Within PBE0-D3(BJ)//ωB97X-D3(BJ), gaseous MnCp(CO)(N2)⁺ (sextet, cation of: carbonyl(cyclopentadienyl)(dinitrogen)manganese) (remark: a ground state's spin is unsure) is found to have an electronic spin-state splitting E_quartet − E_sextet of 0.16 eV.